formula & space group & functional & valence spin splitting [meV] & valence spin splitting coefficient α [eV Å] & conduction spin splitting [meV] & conduction spin splitting coefficient α [eV Å] \\
\hline
PtH14C10O4 & P-1, No. 2 & r²SCAN with spin–orbit coupling & 0.00 & 0.00 & 0.00 & 0.00 \\
BiGaAlSe4 & P4/nnc, No. 126 & r²SCAN with spin–orbit coupling & 0.00 & 0.00 & 0.00 & 0.00 \\
La4N2Se3 & C2/c, No. 15 & r²SCAN with spin–orbit coupling & 0.00 & 0.00 & 0.00 & 0.00 \\
PbFCl-type calcium fluorochloride & - & r²SCAN with spin–orbit coupling & 0.00 & 0.00 & 0.00 & 0.00 \\
RbCON4H & P-1, No. 2 & r²SCAN with spin–orbit coupling & 0.00 & 0.00 & 0.00 & 0.00 \\
NH4Zn(NH3)PO4 & P21/c, No. 14 & r²SCAN with spin–orbit coupling & 0.00 & 0.00 & 0.00 & 0.00 \\
Ga2ZrI6 & R-3, No. 148 & r²SCAN with spin–orbit coupling & 0.00 & 0.00 & 0.00 & 0.00 \\
SrCd2UO6 & R3, No. 146 & r²SCAN with spin–orbit coupling & 78 & 0.34 & 18 & 0.06 \\